DFT results

crystal	symmetry	case	functional	remark	result
BaSrIn	F-43m	(110) surface, 11.5 Å film	mTASK	doubtful: the run may have ended in a false, metastable or unconverged electronic or spin state	density of states within about 0.2 eV of the Fermi level 1.496 states/eV per atom
Ag₄Si(110) surface	P4̄2₁c, #114	7.7 Å film	HSEsol	doubtful	density of states within about 0.2 eV of the Fermi level 0.196 states/eV per atom
YAg2In	Fm-3m	(110) surface, 4.9 Å film	HSE06 hybrid DFT	-	density of states within about 0.2 eV of the Fermi level 0.378 states/eV per atom
YScAgZn(110) surface	F4̄3m, #216	9.8 Å film	AM05	-	density of states within about 0.2 eV of the Fermi level 0.910 states/eV per atom
ZrVTe₄	P2/m, #10	sheet, 1 layer	rVV10	doubtful	density of states within about 0.2 eV of the Fermi level 0.589 states/eV per atom; spin polarisation near the Fermi level 64.54 %
Ca2Pd6Ga	C2/m	(001) surface, 11.7 Å film	GGA-PBEsol	-	density of states within about 0.2 eV of the Fermi level 0.375 states/eV per atom
La2AgCu	Pmn21	(100) surface, 7.0 Å film	r2SCAN meta-GGA	-	density of states within about 0.2 eV of the Fermi level 0.994 states/eV per atom
Hf3TiIn	Cmcm	-	HSE06 hybrid DFT	-	density of states within about 0.2 eV of the Fermi level 0.649 states/eV per atom
RbDyO2	R-3m	-	MS-B86bl	-	density of states within about 0.2 eV of the Fermi level 1.068 states/eV per atom; mean Fermi velocity 0.568 10⁵ m/s; spin polarisation near the Fermi level -100 %; largest spin moment on one atom 4.758 μB
NiPtBi2	P-3m1	-	r²SCAN+rVV10	-	density of states within about 0.2 eV of the Fermi level 0.526 states/eV per atom; mean Fermi velocity 7.619 10⁵ m/s
NiAu₂Zn	-	(110) film, about 8 Å thick, with Cu for the outermost Au	r2SCAN meta-GGA	-	density of states within about 0.2 eV of the Fermi level 0.575 states/eV per atom
hcp hafnium(0001) surface	P6₃/mmc, #194	10.0 Å film	GGA-PBEsol	-	density of states within about 0.2 eV of the Fermi level 1.274 states/eV per atom
Mg2Pd4AuBi	R-3m	-	HSE12s	-	density of states within about 0.2 eV of the Fermi level 0.280 states/eV per atom
BaCaZnIn(110) surface	F4̄3m, #216	11.1 Å film	BEEF-vdW	doubtful	density of states within about 0.2 eV of the Fermi level 0.803 states/eV per atom
TiVSnS₆	R3, #146	sheet, 2 layers	DFT-LDA	-	density of states within about 0.2 eV of the Fermi level 0.319 states/eV per atom
Nb8Pt	-	(110) film, about 14 Å thick	SOGGA	-	density of states within about 0.2 eV of the Fermi level 1.050 states/eV per atom